DFT results

formula; method; minimum Rh-Rh bond length between adsorbate and surface [Å]; minimum bond length from adsorbed-species chlorine to surface rhodium [Å]; length of the longest Rh-Cl bond within the adsorbed species [Å]
RhCl2(ads) on Rh(111); rev-vdW-DF2; 2.48; 2.40; 2.35